{"compound": "hafnium trisulfide", "system": "ultrathin sheet", "method": "r2SCAN", "highest zone-centre vibration of the computed cell [cm⁻¹]": 537.3}
{"compound": "monoclinic BaLiBiTe₃", "space_group": "P2₁/m", "method": "r2SCAN", "volume [Å³ per atom]": 35.1}